orthorhombic PtSi [Pnma] was studied in r²SCAN, where its mean absorption of a small sphere in water from 700 to 1350 nm equals 9.0 μm² per μm³ and its mean absorption of a small sphere in water from 400 to 700 nm equals 10.2 μm² per μm³.

Within r²SCAN, BiPtLi [F4̄3m] is found to have a mean absorption of a small sphere in water from 700 to 1350 nm of 4.4 μm² per μm³ and a mean absorption of a small sphere in water from 400 to 700 nm of 38.3 μm² per μm³.

C16 NiZr₂ was studied in r²SCAN, where its mean absorption of a small sphere in water from 700 to 1350 nm equals 3.7 μm² per μm³ and its mean absorption of a small sphere in water from 400 to 700 nm equals 15.2 μm² per μm³.

Within GGA-PBEsol, ScRh6Ir [Fm-3m] (wavelength: 633, thickness: 10) is found to have a mean absorption of a small sphere in water from 700 to 1350 nm of 1.9 μm² per μm³ and a mean ε2 of the transitions between bands from 800 to 2500 nm of 80.9.

Within r²SCAN, Lu3MgPd4 [Im-3m] is found to have a mean absorption of a small sphere in water from 700 to 1350 nm of 3.0 μm² per μm³ and a mean absorption of a small sphere in water from 400 to 700 nm of 38.8 μm² per μm³.

GaCuMg [Pnma] was studied in r²SCAN+rVV10, where its mean absorption of a small sphere in water from 700 to 1350 nm equals 3.1 μm² per μm³ and its mean absorption of a small sphere in water from 400 to 700 nm equals 11.9 μm² per μm³.

Within r²SCAN, ZrScSi₃ [Pmmn] is found to have a mean absorption of a small sphere in water from 700 to 1350 nm of 5.3 μm² per μm³ and a mean absorption of a small sphere in water from 400 to 700 nm of 11.5 μm² per μm³.

Within r²SCAN, BaRhSi [Pnma] is found to have a mean absorption of a small sphere in water from 700 to 1350 nm of 8.0 μm² per μm³ and a mean absorption of a small sphere in water from 400 to 700 nm of 20.0 μm² per μm³.

Y2PdIn [Fm-3m] was studied in r²SCAN, where its mean absorption of a small sphere in water from 700 to 1350 nm equals 11.5 μm² per μm³ and its mean absorption of a small sphere in water from 400 to 700 nm equals 18.5 μm² per μm³.

Within r²SCAN+rVV10, Lu2Cd3Sn3 [R-3m] is found to have a mean absorption of a small sphere in water from 700 to 1350 nm of 3.0 μm² per μm³ and a mean absorption of a small sphere in water from 400 to 700 nm of 13.6 μm² per μm³.